Calculated properties

compound & symmetry & case & functional & vacuum work function [eV] \\
\hline
NiCu2Al2 (010) surface & #8 & 3.5 Å film & PBEsol & 4.30 \\
Pd8CuGe2 (001) surface & #71 & 11.5 Å film & SOGGA & 4.97 \\